Calculated properties

According to PBE, tetragonal Ge5SiN8 in I-4, tetragonal (+2.25% shear deformation between [100] and [001]) has a static k value of 12.